Compound	Case	Method	Remark	Log10 of the backward rate constant in s⁻¹ (300 °C, per site at unit coverages)
step H2O* + F* → HF* + OH* on Mo(110) with a preadsorbed F coverage of 10.7 nm⁻²	surface cell area 1.12 nm²	harmonic transition-state theory on optB88-vdW//rev-vdW-DF2	the same calculation in rev-vdW-DF2 missed its lab check on clean surfaces' barriers; an adsorbed state may be short-lived; the layer has a lower arrangement that the search missed; the layer rearranges into a higher form than its reference, and a lower one may exist	10.3
SiF2I* dissociation into SiF2* and I* on the Si-terminated C49-TiSi2(021) surface (a < c < b)	-	harmonic transition-state theory on rev-vdW-DF2	this method missed its lab check on barriers; the surface itself rearranges; an earlier saddle may be higher	5.8